1. AlN(10-10), with one NH2 on each top Al and one H on each top N, reaction N-H* + Hf(NMe2)4 → N-Hf(NMe2)3* + HNMe2 (first ligand exchange), 0.93 nm² cell: transition-state theory on rev-vdW-DF2//r2SCAN+rVV10 (remark: r2SCAN+rVV10 missed its lab check on barriers; a higher saddle may lie on the way; crowded by its periodic images) log10 of the rate constant of crossing the barrier in s⁻¹ (from the adsorbed state, 100 °C) 3.7, log10 of the rate constant of crossing the barrier in s⁻¹ (from the adsorbed state, 200 °C) 5.6, log10 of the rate constant of crossing the barrier in s⁻¹ (from the adsorbed state, 300 °C) 6.9, log10 of the rate constant of crossing the barrier in s⁻¹ (from the adsorbed state, 400 °C) 7.8
2. GaN, Mg(Ga), charge 0, spin 1/2, about C1 symmetry, nucleus: Mg with 4 N at 2.03 to 2.05 Å, part of the defect, 2.05 Å from the atom with the most spin: r2SCAN on HSE06 geometries (remark: may not be the lowest state of this charge; the cell is far too small for this state) quadrupole coupling eQVzz/h of ²⁵Mg -1.22 MHz, net spin on the atom (in its Voronoi cell) 0.001 electrons